Calculated properties

We ran r²SCAN on interstitial H in amorphous In-Mg-Zn oxide (In:Mg:Zn = 3:1:2) (remark: a learned potential made the glass; not checked against measurements; some of its traps are shallow in r2SCAN, and may ionise in a larger cell) and found that its SD over sites of E(OH beside 2 trapped e⁻) − E(hydride) at q = -1 is 0.38 eV.
When interstitial H in amorphous In-Sn-Zn-O with an In:Sn:Zn atomic ratio of 3:1:2 is calculated with HSE06 (remark: a learned potential made the glass; not checked against measurements; some of its traps are shallow in r2SCAN, and may ionise in a larger cell), the SD over sites of E(OH beside 2 trapped e⁻) − E(hydride) at q = -1 is 0.38 eV.